First-principles data

ordered Ta₀.₈Nb₀.₂Mo(110) (P4/mmm), thickness t = 6.8 Å | r²SCAN+D3(BJ)-ATM+SOC | calculated electronic band gap: 0.0 eV
PuSbTe (P4/nmm), (100) surface, 6.4 Å film | PBEsol | calculated electronic band gap: 0.0 eV
ordered MgSe₀.₅Te₀.₅(11-20) (P3m1), thickness t = 6.6 Å | HISS | calculated electronic band gap: 3.8 eV
Rb₂SiF₆ (Fm-3m) | PBEsol+D3(BJ) | calculated electronic band gap: 7.3 eV
MgSc₂Pd₄Sn(11-20) (R-3m), thickness t = 11.4 Å | HSE06 | calculated electronic band gap: 0.0 eV
Nb₃Au(110) (P4/mmm), thickness t = 9.5 Å | PBEsol | calculated electronic band gap: 0.0 eV [experimental value: bulk Nb3Au (A15, Pm-3n): band gap = 0 eV (a metal, no gap)]
FeNi₆(10-11) (R-3), thickness t = 8.2 Å | PBEsol+DMFT | calculated electronic band gap: 0.0 eV
RuCoCu₂Al₅(010) (Imm2), thickness t = 12.3 Å | PBEsol | calculated electronic band gap: 0.0 eV
BaO4 (C2/c), (100) surface, 4.9 Å film | mBEEF (remark: doubtful: the gap is so narrow that the bands may be crossed or inverted) | calculated electronic band gap: 0.1 eV
TaSnS₄ (C2/m), two-dimensional crystal, 5 ML | r²SCAN+D3(BJ) | calculated electronic band gap: 0.0 eV
Ni₈Sn₂Sb (Immm) | LDA | calculated electronic band gap: 0.0 eV
KSnF₃(10-11) (R-3), thickness t = 5.3 Å | HISS | calculated electronic band gap: 5.3 eV
CuInSn(11-20) (R-3m), thickness t = 4.5 Å | r²SCAN+SOC | calculated electronic band gap: 0.0 eV
Ba₃Pb₅O₈ (I4mm) | mTASK | calculated electronic band gap: 2.7 eV
Cd₂Hg₂Mg₅ZnSe₁₀ (Pm) | HSE06 | calculated electronic band gap: 1.5 eV
Sc₅PSe₄ (I4/m) | PBEsol | calculated electronic band gap: 0.0 eV
Hf₄TaNbSe₆Te₆ (P1) | rVV10 | calculated electronic band gap: 0.0 eV
NbPd4 (I4/m), (100) surface, 6.2 Å film | PBEsol | calculated electronic band gap: 0.0 eV
Ca₂CuAgTe₂F₂ (P-4m2) | HSE06 | calculated electronic band gap: 2.4 eV
Ti₂ZrMoTe₈ (P2/m), two-dimensional crystal, 1L | HISS (remark: not the ground state) | calculated electronic band gap: 0.0 eV
rock-salt InSb | PBEsol | calculated electronic band gap: 0.0 eV [experimental value: InSb (cubic, F-43m): band gap = 0.18 eV (300 K)]
NbWS₂Se₂ (C2/m), two-dimensional crystal, 1L | HSE06+D3(BJ) | calculated electronic band gap: 0.0 eV
Zr₆MnCu (Cmmm) | WC | calculated electronic band gap: 0.0 eV
Sc₂SiSe(110) (Cmcm), thickness t = 7.6 Å | MS0 | calculated electronic band gap: 0.0 eV